Simulation summary

## Y–O bond cleavage in YCl2(H2O)-OY(OH)2(H2O) (a cluster model of Y2O3) by F⁻ in aqueous solution, 3 additional explicit water molecules, 1 M etchant, pathway in which the metal first binds the incoming group
ωB97M-V/C-PCM//B3LYP-D4 results
remark: this method missed its lab check; includes the metal's uptake of water; the metal may hold too few waters; forms with a further bridge, which can be much lower, were left out
complexation free energy at 25 °C (reactant complex minus separated reactants): -159.0 kJ mol⁻¹
ΔG‡(TS1) vs. separated reactants (Y–F formation, 25 °C): -132.9 kJ mol⁻¹
Gibbs free energy change from the separated reactants to the bond-intact intermediate bearing a new non-water ligand on the metal center at 25 °C: -175.7 kJ mol⁻¹
free energy of the second transition state (Y–O bond breaking) relative to the isolated reactants at 25 °C: -105.5 kJ mol⁻¹
free energy of the product complex with respect to the isolated reactants at 25 °C: -113.7 kJ mol⁻¹

## interstitial H in amorphous InGaZnO4 of low density (5.24 g/cm³), 168-atom sample no. 5
DD-PBE0 + transition-state theory with r2SCAN prefactors results
remark: a learned potential made the glass; the activation energy is too high, to judge by measurements
log10 defect diffusivity (cm²/s), 100 °C, EF at conduction band minimum, trapping at q = -1: -20.0
log10 defect diffusivity (cm²/s), 200 °C, EF at conduction band minimum, trapping at q = -1: -15.9
log10 defect diffusivity (cm²/s), 300 °C, EF at conduction band minimum, trapping at q = -1: -13.2
log10 defect diffusivity (cm²/s), 400 °C, EF at conduction band minimum, trapping at q = -1: -11.3

## gas-phase electron–SiFClBrI collision process yielding the SiFBrI⁺ fragment ion, a neutral Cl atom and 2 free electrons
CCSD(T)//ωB97X-D3(BJ) results
remark: not checked against measurements
thermodynamic threshold (T = 0 K): 12.29 eV

## zincblende InSb (#216), Cr_i
HSE06 results
remark: a lower state may be missing; a further charge may be stable; this method missed its lab check
highest stable charge state: 1 e
lowest value of q among the stable charge states: 0.00 e

## polar orthorhombic ZrO2 (space group 29) with cation-site Ca at 3.12% and compensating O vacancies on 1.56% of the O sublattice, (001) film, +2% epitaxial strain, one Zr31CaO63 SQS supercell
r2SCAN+rVV10 results
mean BEC of Ca: 2.54 e
mean BEC of Zr: 5.34 e
mean BEC of O: -2.67 e

## removal of NH2 from gaseous MoCl5(NH2) to leave MoCl5
PBE0-D3(BJ)//ωB97X-D3(BJ) results
remark: not checked against measurements
BDE at 0 K: 1.38 eV

## amorphous In-Ga-O with In:Ga = 1:2, Ga atom (bonded to 6 O; to 5 O without the defect; 2.35 Å from the defect) at interstitial H (charge -1; as a hydroxyl; nearest metals Ga at 2.3 Å, Ga at 2.5 Å, In at 2.7 Å, Ga at 2.9 Å and In at 3.1 Å)
LAK on r2SCAN geometries results
remark: such values missed their lab check; a learned potential made the glass; metals trap two of the electrons, and in HSE06 such forms are almost never as stable as charge +1
NQCC C_Q for Ga-71: 10.5 MHz

## gaseous RhMe2, name: dimethylrhodium
ωB97X-D3(BJ) results
rhodium–carbon distance (centre to ligand): 1.986 Å
bond angle ∠(C–Rh–C): 99 deg

## the reaction N2* → 2 N* on Mo(110) precovered with 16.9 Si per nm², 1.12 nm² cell
rev-vdW-DF2 results
remark: this method missed its lab check on clean surfaces' barriers; the barrier may be too high, as the path starts above the reactants' lowest state; a lower path, on which other bonds change too, may exist; it binds differently on the clean surface
ΔΔE_TS (covered − clean, each vs. gas phase): 2.30 eV

## amorphous indium gallium zinc oxide with an atomic ratio of In:Ga:Zn = 1:4:1, O atom (bonded to 2 Ga and 1 Zn; 3.22 Å from the defect) at interstitial H (charge +1; as a hydroxyl; nearest metals In at 2.4 Å, Ga at 2.5 Å, Ga at 2.6 Å, Ga at 2.8 Å and Ga at 3.0 Å)
HSE06 on r2SCAN geometries results
remark: such values missed their lab check; a learned potential made the glass
¹⁷O quadrupole coupling C_Q (eQV_zz/h): 5.17 MHz

## interstitial H in amorphous In-Ga-Zn oxide (In:Ga:Zn = 5:1:3), mean over sites, Fermi level at the conduction band minimum, against ½H2
DD-PBE0 results
remark: a learned potential made the glass; not checked against measurements
ΔEf (charge +1): -0.73 eV
E_form at charge -1 (only hydride sites included at charge -1): 1.08 eV

## gas-phase reaction SiCl3(NHMe) → SiCl3 + NHMe
a collision-limit estimate on ωB97M(2)//PBE0-D3(BJ) results
remark: not checked against measurements
log10(k∞,max/s⁻¹) at 200 °C: -29.8
log10(k∞,max/s⁻¹) at 300 °C: -21.3
log10(k∞,max/s⁻¹) at 400 °C: -15.3

## CH3OH* dissociation into CH3* and OH* on the Ni/Si-terminated NiSi(111) surface
r2SCAN+rVV10//rev-vdW-DF2 results
remark: not checked against measurements
surface reaction energy ΔE, each adsorbate in its own cell: -2.38 eV

## Mo(C6H6)2 adsorbed on hydroxylated monoclinic ZrO2(-111), with 4.5 bridging OH per nm², coverage 0.75 per nm², intact
RPBE-D3//r2SCAN+rVV10 results
remark: not checked against measurements
E_slab+ads − E_slab − E_ads,free: -0.94 eV

## dimerized Si(100) (2×1) with a monolayer of H, one on each dimer atom, C atom (in C4F5; bonded to 2 C, and to Si of the surface) of reacted hexafluorobutadiene (split into C4F5 (on Si) and F (on Si)), adsorption density 0.85 nm⁻²
r2SCAN+rVV10 results
remark: other products may be lower
d_min(C–C): 1.33 Å
longest C-C bond distance: 1.45 Å
carbon–silicon bond distance to the surface: 1.88 Å
vertical distance above the highest heavy atom of the adsorbate-free surface: 1.9 Å

## N occupying the oxygen site in a-Ga2O3, at the position of a host O atom formerly bound to Ga (1.81 Å), Ga (1.87 Å) and Ga (1.92 Å)
HSE06 results
remark: a learned potential made the glass; not checked against measurements, and a related check on crystals missed; a single hole may be bound too weakly; one site in one model
donor level (1+/0) below Ec: 1.66 eV
acceptor level (0/1-) below Ec: 1.76 eV
donor level (1+/0) above Ev: 1.92 eV
acceptor level (0/1-) above Ev: 1.81 eV

## zincblende BP, H_P, charge q = 0, with off-site relaxation of H
PBEsol (partly with r2SCAN force constants) + T-matrix and Boltzmann transport results
remark: the same calculation in r2SCAN missed its lab check; from a small supercell, whose images affect the defect strongly
defect density threshold for 10% suppression of κph at room temperature: 1.9e+18 per cm³
defect density threshold for 50% suppression of κph at room temperature: 2.9e+19 per cm³

## Ru(0001) (clean surface), reaction Ru(chd)(CO)3 → C9H7O3Ru* + H* (by C-H scission; Ru(chd)(CO)3 = tricarbonyl(1,3-cyclohexadiene)ruthenium) at a full inhibitor layer of acetic acid (bound by AcOH → C2H3O2* + ½ H2; 7.6 per nm²), 1.57 nm² of surface per supercell
rev-vdW-DF2//r2SCAN+rVV10 results
remark: not checked against measurements; a surface atom is drawn up, over an unknown barrier; from a constrained structure, not a true saddle; the inhibitors move aside, over an unknown barrier
apparent activation energy relative to the separated reactants: 5.69 eV
surface reaction barrier starting from the adsorbed state: 6.08 eV
ΔE‡ shift of the TS level by the inhibitor (inhibited − uninhibited, best site on each): 8.09 eV

## Ru2Al3 (I4/mmm)
LAK results
remark: not checked against measurements
AFS (sum of spin-up and spin-down): 17.9 Å⁻²
average Fermi velocity: 6.74 ×10⁵ m/s
g(EF), electronic density of states per atom at the Fermi level: 0.229 states/(eV atom)

## Cu(100) slab, initially bare, with Cl surface coverage of 11.8 atoms per square nanometre, periodic surface cell, 1.01 nm² in area
r2SCAN+rVV10 results
remark: a rebuilt layer, which a real surface needn't reach; this method missed its lab check on level shifts
work function: 5.87 eV
work function change upon surface modification: 1.28 eV

## a-SiBCN containing 8 at.% H (Si28B24N54C8H10 cell), reaction Si-N + H2O → Si-OH + H-N of one molecule with one Si-N bond, breaking one 1.84 Å bond, chosen for its low saddle-point energy, between an attacked Si with 4 N ligands and a leaving N linking 3 Si at 108° and 129° to the bond
transition-state theory on r2SCAN+rVV10 results
remark: not checked against measurements; the glass is a bond-switching model; no tunnelling or back reaction
common logarithm of the preexponential factor A in s⁻¹ (T = 25 °C, zero-point contribution included): 12.8
common logarithm of the preexponential factor A in s⁻¹ (T = 400 °C, zero-point contribution included): 12.3
common logarithm of the preexponential factor A in s⁻¹ (T = 900 °C, zero-point contribution included): 12.1

## amorphous Ga-Zn-O with Ga:Zn = 1:2, O atom (bonded to 4 Zn; 3.13 Å from the defect) at an O vacancy holding one H (charge +1; as H on metal; the missing O was bonded to 2 Ga and 1 Zn; nearest metals Ga at 1.8 Å, Zn at 1.9 Å, Zn at 2.5 Å, Ga at 3.2 Å and Zn at 3.6 Å)
LAK on r2SCAN geometries results
remark: such values missed their lab check; a learned potential made the glass; includes a lasting rearrangement of the glass
¹⁷O quadrupole coupling C_Q (eQV_zz/h): 3.87 MHz

## cubic Rh (#225), freestanding 0.44-nm-diameter nanowire oriented along the [110] direction, 3 atoms in one repeat length
r2SCAN results
remark: the relaxation wasn't fully converged; magnetic here, unlike the bulk, perhaps spuriously
highest atom-resolved magnetic moment: 1.12 Bohr magnetons
minimum atomic magnetic moment m_min (negative when opposite to the largest moment): 0.78 Bohr magnetons
signed sum of atomic magnetic moments in the 3-atom cell: 2.68 Bohr magnetons

## F⁺ fragment ion production via e⁻ + InF2(NH2) → InF(NH2) + F⁺ + 2e⁻ in the gas phase
PBE0-D3(BJ)//ωB97X-D3(BJ) results
remark: not checked against measurements
thermodynamic threshold (T = 0 K): 21.88 eV

## monoclinic WO3 (#14), H_i
DD-RSH-CAM results
H–O nearest-neighbour bond length for charge +1: 0.98 Å
H–O nearest-neighbour bond length for charge 0: 0.96 Å

## the reaction SiHI2* → SiHI* + I* on Si-terminated IrSi(011) (axes b < a < c)
rev-vdW-DF2 results
r(I···Si) of the scissile bond in the transition structure: 2.78 Å
rigid-slab imaginary frequency at the first-order saddle point, given as a positive number: 62 cm^-1
net Bader charge of the adsorbate at the transition state: 0.29 e
E_ZPE(TS) − E_ZPE(IS): -0.01 eV

## gas-phase reaction SiHCl3 → SiHCl2 + Cl
PBE0-D3(BJ) results
remark: not checked against measurements
ΔH_rxn at 298 K: 449.8 kJ mol⁻¹
molar reaction entropy at 298 K, 1 bar: 147 J/(mol K)

## cubic AlSb (#216), hexagonal stacking inclusion, four layers thick, on (111), both interfaces combined
r2SCAN results
expansion normal to the fault plane: 0.067 Å
electron potential energy discontinuity at the fault, positive if higher on the cation-face side: 0.012 eV

## 6-atom Rh cluster on a single sheet of h-BN, lowest-energy isomer identified, without surface reaction
r2SCAN+rVV10 results
remark: this method missed its lab check
energy released per atom when isolated adatoms aggregate into the cluster (positive if exothermic): 2.22 eV
energy to remove one atom from the cluster as an isolated adatom: 3.02 eV
energy per metal atom referenced to the bulk phase of the metal: 2.57 eV
Eb/n relative to isolated gas-phase atoms (positive = bound): 3.22 eV
fragmentation energy into adsorbed clusters of 4 and 2 atoms: 4.36 eV
fragmentation energy into adsorbed clusters of 3 and 3 atoms: 4.96 eV

## reaction cyclo[CH(SiCl)CHCHCHCH]* → cyclo[CH(Si)CHCHCHCH]* + Cl* on Si-terminated C49-TiSi2(021) (axes a < c < b)
rev-vdW-DF2 results
remark: this method missed its lab check
energy barrier for the surface reaction from the adsorbed initial state: 0.59 eV

## C (Fd-3m), interstitial B, in its lowest form at each charge
HSE06 results
remark: a doubtful state
defect relaxation volume for q = 0: 11.3 Å³
lower bound over defect orientations of the formation energy change per unit tensile biaxial strain in the (001) plane, defect charge 0: -724 meV/%
largest (most positive or least negative) strain derivative of the formation energy among defect orientations, (001) biaxial tension, q = 0: -338 meV/%
minimum ∂E_form/∂ε over orientations, uniaxial tension along [110] with lateral relaxation, charge state 0: -502 meV/%
dE_f/dε for uniaxial stress ∥ [110] (ε > 0 in tension, q = 0, max. over orientations): -148 meV/%

## Si–Si bond cleavage by aqueous F⁻ at the (100)-like SiH2-Si edge site of the H-terminated Si10 cage cluster, 1 M etchant, 3 more waters treated explicitly, direct channel with no intermediate adduct, distinct from the lowest-lying path found
r2SCAN-D4/SMD//B3LYP-D4 results
remark: this method missed its lab check; rough, as a constrained structure stands in for a saddle
Gibbs energy of activation at 25 °C taken as the largest increase from the reactants or any preceding minimum: 92.4 kJ mol⁻¹